- orthorhombic Zn2(OH)3Cl (Pnma): r²SCAN+rVV10 formation energy from the elements -1.4 eV/atom
- tetragonal Ti2Ga5Ge (P4/mmm): r²SCAN bulk modulus K 113 GPa
- monoclinic Sr4U2O9 (P2_1/c): r²SCAN+U bulk modulus K 111 GPa
- trigonal YBi2I3 (P31m): r²SCAN+rVV10 formation energy from the elements -0.9 eV/atom
- monoclinic CuZnAl2Si3BN8 (Pc), Fe_{Al}: the study of a defect (r²SCAN, against HSE06's band edges) ΔEf of the defect at midgap under optimal growth conditions for its formation 0.17 eV
- tetragonal Ti4Re2OsPd (221) surface (P4/mmm): r²SCAN γ_surf 2.9 J m-2
- monoclinic MgBeSi2N4 (Pc): a calculation of effective masses (r²SCAN on HSE06's structure, without spin-orbit coupling) electron DOS mass 0.50 m_0, DOS effective mass md* for holes 1.83 m_0, ⟨mh*⟩ 1.61 m_0, minimum energy separation to the next conduction band for states near the CBM 0.52 eV, lightest principal electron mass 0.46 m_0, effective electron mass mn* in the direction of largest mass 0.59 m_0
- monoclinic NdTbGaAlO6 (P2_1): HSE (remark: 4f moments left out) magnetic moment per atom 0.0 μ_B/atom
- tetragonal HfNbC2 (P4/nmm): r²SCAN formation energy from the elements -0.9 eV/atom
- trigonal Co9Ni2Si26 (P-3m1): r²SCAN formation energy from the elements -0.3 eV/atom
- tetragonal La2MoO6 (I-42m): HSE formation energy from the elements -2.9 eV/atom
- monoclinic CaAlGeN3 (010) surface (Cc): r²SCAN+rVV10 IE (semilocal DFT) 5.27 eV, semilocal electron affinity χ = E_vac − EC 1.43 eV
- hexagonal CaNi5Pt42 (0001) surface (P-6m2): r²SCAN Ead (intact H2O, r2SCAN) -0.87 eV
- tetragonal NaNiVO4 (P4_122): r²SCAN modulus of rigidity (G) 67 GPa, Young's modulus (Y) 173 GPa
- monoclinic Mg5InSb4 (P2/m): r²SCAN formation energy from the elements -0.4 eV/atom
- delafossite CuCoO2 (R-3m): r²SCAN magnetic moment per atom 0.0 μ_B/atom